DFT results

| Formula | Symmetry | System | Functional | Activation energy for sodium migration by the vacancy mechanism along the most favourable path, from a machine-learned interatomic potential [eV] |
|---|---|---|---|---|
| NaGaS<sub>2</sub> | I4/mcm, No. 140 | ion: Na, by: vacancy, directions: 1 | a learned potential (on structures that it relaxed and DFT didn't) | 0.01 |